Calculated properties

formula & system & theory & remark & result \\
\hline
the product complex of the gas-phase protolysis ScCp3 + CH3OH → Sc(CH3O)Cp2 + CpH & singlet & PW6B95-D3(BJ)//ωB97X-D3(BJ) & not checked against measurements & H(298 K) − ΣH(free reactants, 298 K) -72.0 kJ mol⁻¹ \\
bare, unpassivated (10-10) AlN & F atom (bonded to C; F-C 1.36 Å; one of 3 alike) of intact adsorbed hexafluorobutadiene, coverage 1.08 per nm² & HSE06 ΔSCF on r2SCAN+rVV10 geometries & its lab check passed, but had no case like this; at best metastable, as a reacted form is lower & F 1s core ionization energy (relative to the vacuum level of the surface with no adsorbate, calibrated using one experimental peak) 691.53 eV \\